First-principles data

H-decorated V_N near the interface between Al₂O₃ and GaN(0001), 0.9 Å into the GaN from interface 2, the N face, (000-1), of GaN against Al2O3 by r²SCAN (remark: one site in one model; the passivant doesn't stay bonded at the defect; an unsure charge correction; the same calculation in HSE06 missed its lab check) -> energy of the +4/+2 transition level relative to the valence-band edge of GaN 0.18 eV, energy of the +2/0 transition level relative to the valence-band edge of GaN 2.06 eV
interstitial H near the interface of SiO2 on the polar faces of GaN, 1.8 Å into the amorphous SiO2 from interface 1, the Ga face, (0001), of GaN against SiO2, bonded to 1 O at charge +1, bonded to 1 Si at charge -1 by HISS (remark: one site in one model; a metastable level in HSE06; includes a wider rearrangement of the stack; the H stays a proton, with its electrons on the stack's own atoms; the same calculation in HSE06 missed its lab check) -> energy of the 0/-1 transition level relative to the valence-band edge of GaN 2.03 eV
N vacancy with added F near the interface of Si₃N₄ on the polar faces of GaN, 3.4 Å into the amorphous Si3N4 from interface 1, the Ga face, (0001), of GaN against Si3N4 by HISS (remark: one site in one model; the same calculation in HSE06 missed its lab check) -> energy of the +2/0 transition level relative to the valence-band edge of GaN 2.52 eV
gallium vacancy in the vicinity of the interface between a pseudomorphic Al₀.₂₅Ga₀.₇₅N layer and GaN(0001), 4.2 Å into the Al0.25Ga0.75N from interface 1, the Ga face, (0001), of GaN against Al0.25Ga0.75N by TASK (remark: one site in one model; a metastable level in HSE06; the defect moves or rebonds away from this site; the same calculation in HSE06 missed its lab check) -> energy of the +3/+2 transition level relative to the valence-band edge of GaN 0.53 eV